Computed values

1. tungsten phosphide WP2 (Cmc21): DFT-r2SCAN longest distance from P to its first shell of neighbours 2.158 Å
2. vanadium phosphide VP4 (C2/c), -2.4% (100) biaxial strain: DFT-r2SCAN longest distance from P to its first shell of neighbours 2.392 Å, strain normal to the (100) plane 1.165 %
3. Ga2BP3 (Cmc21), uniaxial [010] strain of -0.75%: DFT-r2SCAN longest distance from P to its first shell of neighbours 2.053 Å, mean transverse strain 0.130 %
4. CdSnPAs (I212121): DFT-r2SCAN longest distance from P to its first shell of neighbours 2.581 Å
5. GaAl2P3 (Imm2), at 2 GPa: DFT-r2SCAN longest distance from P to its first shell of neighbours 2.351 Å, change in volume -2.099 %
6. barium zinc bismuth phosphide Ba2Zn4Bi3P (C222), +3% (001) biaxial strain: DFT-r2SCAN longest distance from P to its first shell of neighbours 2.629 Å, strain normal to the (001) plane -2.455 %
7. wurtzite-derived Mg2PN3, uniaxial [001] strain of -0.5%: DFT-r2SCAN longest distance from P to its first shell of neighbours 1.691 Å, mean transverse strain 0.132 %